Computed values

formula; space group; theory; V/N [Å^3/atom]
sulvanite-type Cu3NbSe4; -; r2SCAN+D3(BJ)-ATM; 22
TiCo; Pm-3m; PBEsol; 13